Q: What does r2SCAN+rVV10 give for trigonal Co3NiSiPb in P3m1 (-1.5% axial strain along [0001] at fixed cross-section)?
A: The DOS within ~0.2 eV of EF is 0.691 states/eV per atom, the spin polarization near the Fermi level is -54.77 % and the largest local magnetic moment (spin contribution) is 1.352 μ_B.

Task: estimate the LDA result for rhombohedral ReSTe in R3m.
Answer: DOS within ~0.2 eV of EF 0.804 states/eV per atom and mean carrier speed at the Fermi energy 2.961 10⁵ m/s

Task: estimate the PBEsol result for rock-salt silicon carbide.
Answer: DOS within ~0.2 eV of EF 0.139 states/eV per atom and energy relative to the P3m1 phase 656.0 meV/atom

Task: estimate the PBEsol result for C15 ZrV2 ((110) biaxial strain, ε = -0.5%).
Answer: DOS within ~0.2 eV of EF 1.846 states/eV per atom, strain-induced change in total energy 0.185 meV/atom and mean biaxial stress (tension positive) -0.415 GPa